Calculated properties

DFT (r2SCAN) predicts that TaTc (221) in Pm-3m has a surface energy σ of 3.5 J/m^2.
r²SCAN+rVV10 predicts that Cu3HgTe2 in C2/m has a net spin moment of 0.0 Bohr magnetons per atom.
r²SCAN+U gives Gd₂TiO₅ in Pnma a phonon mean free path at 50% cumulative lattice thermal conductivity at 300 K (BTE, r2SCAN+U) of 74.2 nm and a Γ_4ph/Γ_total of heat-carrying phonons at 300 K (r2SCAN+U, BTE) of 3.3 %.
Measurements on K2Pb2O3 (I213) find a density of 5.98 g/cm³ (cubic). DFT (r2SCAN) predicts that K2Pb2O3 in I213 has a ρ of 5.95 g/cc, a decomposition energy (negative if stable) of -55 meV atom⁻¹ and an E_coh per atom of 3.69 eV per atom.
G₀W₀@r²SCAN gives Ir₂Si₃ in P6₃/mmc a G0W0 quasiparticle lifetime of electrons 2 eV above the Fermi level of 10.7 fs, an inelastic mean free path (IMFP) of 2 eV electrons from G₀W₀ of 8.1 nm, an inelastic mean free path (IMFP) of 5 eV electrons from G₀W₀ of 1.91 nm, a G0W0 hole lifetime at 2 eV of 10.4 fs and an inelastic mean free path (IMFP) of 2 eV holes from G₀W₀ of 2.6 nm.
DFT (r2SCAN) predicts that TiV₂C₂ (011) in Immm has a surface energy σ of 2.8 J/m^2.
DFT (r2SCAN) gives Y₂CuGe₃ in Fmmm a line resistivity at 8 nm linewidth and 300 K (square cross-section, r2SCAN with any spin-orbit coupling correction) of 64.6 μΩ-cm, a τ_Drude (300 K, r2SCAN, SOC-corrected where applicable) of 10.1 fs, a ρph(77 K) from Ziman's formula (r2SCAN, with any SOC correction) of 9.73 μΩ-cm, an ωp (r2SCAN + SOC correction, if any) of 3.09 eV, a r2SCAN phonon-limited temperature coefficient of resistivity α at 300 K with any correction for spin-orbit coupling of 0.351 % per K and a resistivity anisotropy ρ_max/ρ_min (r2SCAN, with any spin-orbit correction) of 1.55.
Boltzmann equation in r²SCAN gives CaHgZn2S4 in I-42m a wave-like tunneling fraction of the lattice thermal conductivity at 300 K from the Boltzmann transport equation with r2SCAN of 10.44 %, a highest-to-lowest directional ratio of lattice thermal conductivity κl at 300 K obtained by solving the BTE with r2SCAN force constants of 1.46, a lowest directional κL at 300 K (r2SCAN) of 1.28 W/m·K, a mean relative phonon linewidth at 300 K (BTE, r2SCAN) of 3.00 % and a direction-averaged lattice contribution to the thermal conductivity at 300 K from Boltzmann transport theory at the r2SCAN level of 1.68 W/m·K.
DFT (r2SCAN) gives Mg₂ZnSe₂S in Cmc2₁ a ρ of 3.53 g/cc, a decomposition energy (negative if stable) of 30 meV atom⁻¹ and an E_coh per atom of 3.45 eV per atom.
DFT (r2SCAN) predicts that sudburyite (palladium antimonide) has a formation energy from the elements of -0.4 eV per atom.
When ZnTe (F-43m) is measured, the thermal conductivity is 0.18 W/(cm K) (300 K, lattice part). hybrid DFT (HSE06) predicts that zinc telluride (temperature: 300) has a lattice thermal conductivity along the c axis at 300 K (BTE, HSE06) of 17.32 W/m·K.
r²SCAN, for the best-conducting or the mean polarisation gives Sc₃Se₃S in I4₁32 a lowest plasmon energy for the electric field along the most conductive direction or averaged over directions of 1.19 eV.
DFT (r2SCAN) gives Cu₃SnP₇ in P2₁/m a V/N of 18 Å^3/atom.
DFT (r2SCAN) gives double perovskite barium indium tantalate a formation energy from the elements of -3.0 eV per atom.
DFT (r2SCAN) gives zirconium pentatelluride in Cmcm a width of the energy window where the principal components of Re ε differ in sign of 0.00 eV, a metric chroma (C*) of 6, a CIELAB L* of 71, a colour coordinate a* of 2, a CIELAB b* of 6 and a flat-surface solar absorptance of 52 %.
r²SCAN+U predicts that BaNi₄O₈ in R-3m has a ρ of 4.68 g/cc and a decomposition energy (negative if stable) of 48 meV atom⁻¹.